Formula; Symmetry; Method; Result
rhombohedral La6UO12; R-3, No. 148; r²SCAN; "La-site Vzz -17.0 ×10²¹ V/m²; La-site field-gradient asymmetry parameter 0.59; absolute value of the nuclear quadrupole coupling constant of lanthanum 84.7 MHz; highest nuclear quadrupole resonance frequency of lanthanum 17.5 MHz; U-site Vzz 56.9 ×10²¹ V/m²; U-site field-gradient asymmetry parameter 0.00"
tetragonal ordered BaZn2In1.5Ga0.5; P-4m2, No. 115; r²SCAN; "Ba-site Vzz 3.45 ×10²¹ V/m²; Ba-site field-gradient asymmetry parameter 0.16; absolute value of the nuclear quadrupole coupling constant of barium 19.7 MHz; highest nuclear quadrupole resonance frequency of barium 9.88 MHz; Ga-site Vzz -4.83 ×10²¹ V/m²; Ga-site field-gradient asymmetry parameter 0.00"
tetragonal CaIrGa3; I4mm, No. 107; r²SCAN; "Ca-site Vzz 2.48 ×10²¹ V/m²; Ca-site field-gradient asymmetry parameter 0.00; absolute value of the nuclear quadrupole coupling constant of calcium 2.44 MHz; highest nuclear quadrupole resonance frequency of calcium 0.523 MHz"
orthorhombic Ag14AuTe; Amm2, No. 38; r²SCAN; "Te-site Vzz 13.6 ×10²¹ V/m²; Te-site field-gradient asymmetry parameter 0.35"
orthorhombic KInMo2O8; Pnma, No. 62; r²SCAN; "K-site Vzz -1.00 ×10²¹ V/m²; K-site field-gradient asymmetry parameter 0.59; absolute value of the nuclear quadrupole coupling constant of potassium 1.46 MHz; highest nuclear quadrupole resonance frequency of potassium 0.773 MHz; In-site Vzz -2.23 ×10²¹ V/m²; In-site field-gradient asymmetry parameter 0.33"
tetragonal Cs2AuBr5; I4mm, No. 107; r2SCAN+rVV10; "Cs-site Vzz 5.41 ×10²¹ V/m²; Cs-site field-gradient asymmetry parameter 0.16; absolute value of the nuclear quadrupole coupling constant of cesium 0.449 MHz; highest nuclear quadrupole resonance frequency of cesium 0.096 MHz"
tetragonal ordered LaAu2In0.5Al1.5; P-4m2, No. 115; r²SCAN; "La-site Vzz 6.13 ×10²¹ V/m²; La-site field-gradient asymmetry parameter 0.12; absolute value of the nuclear quadrupole coupling constant of lanthanum 30.5 MHz; highest nuclear quadrupole resonance frequency of lanthanum 6.53 MHz; In-site Vzz -4.12 ×10²¹ V/m²; In-site field-gradient asymmetry parameter 0.00"
orthorhombic La6MgCo3; Cmc2_1, No. 36; r²SCAN; "Mg-site Vzz -1.62 ×10²¹ V/m²; Mg-site field-gradient asymmetry parameter 0.05; absolute value of the nuclear quadrupole coupling constant of magnesium 7.78 MHz; highest nuclear quadrupole resonance frequency of magnesium 2.33 MHz"
monoclinic V(PO4)F; C2/c, No. 15; r2SCAN+U; "F-site Vzz 12.2 ×10²¹ V/m²; F-site field-gradient asymmetry parameter 0.03"
triclinic C31H16BF13N2; P1, No. 1; r2SCAN+rVV10; "B-site Vzz -0.171 ×10²¹ V/m²; B-site field-gradient asymmetry parameter 0.82; absolute value of the nuclear quadrupole coupling constant of boron 0.168 MHz; highest nuclear quadrupole resonance frequency of boron 0.093 MHz"
orthorhombic Ta5WAs2; Immm, No. 71; r²SCAN; "W-site Vzz -5.45 ×10²¹ V/m²; W-site field-gradient asymmetry parameter 0.12; As-site Vzz -1.84 ×10²¹ V/m²; As-site field-gradient asymmetry parameter 0.25; absolute value of the nuclear quadrupole coupling constant of arsenic 13.8 MHz; highest nuclear quadrupole resonance frequency of arsenic 6.98 MHz"
Cs2RbK3Br6; C2/m; r2SCAN+rVV10; "Cs-site Vzz -3.85 ×10²¹ V/m²; Cs-site field-gradient asymmetry parameter 0.25; absolute value of the nuclear quadrupole coupling constant of cesium 0.319 MHz; highest nuclear quadrupole resonance frequency of cesium 0.068 MHz; Rb-site Vzz -1.65 ×10²¹ V/m²; Rb-site field-gradient asymmetry parameter 0.48"